HSE06 gives CoPt3Ni2Al6 (space group C2/m) a cell spin magnetic moment of 3.54 μB and a maximum local spin moment of 1.731 μB. HSE06 gives a (110)-oriented surface of Ba-Sr compound BaSr (space group Fd-3m, No. 227) (slab thickness = 10.1 Å) (remark: doubtful) a D(E) averaged from about 0.2 eV below to about 0.2 eV above E_F of 0.983 states/eV per atom. SCAN+rVV10 predicts that InAl₂Si₃C₃N₃ (space group P31m, No. 157) has a directional harmonic mean hole mass ⟨1/m_h*⟩⁻¹ of 0.747 m0 and an AlSiCN–InSiCN mixing energy (P3m1 endmembers as reference) of -14.72 meV per atom. PBEsol+DMFT gives a (110)-oriented surface of titanium manganese antimonide (TiMn₂Sb) (space group Fm-3m, No. 225) (slab thickness = 8.5 Å) a largest screened d-shell local moment in the paramagnetic phase of 2.171 μB and a maximum equal-time d-shell moment of 2.755 μB.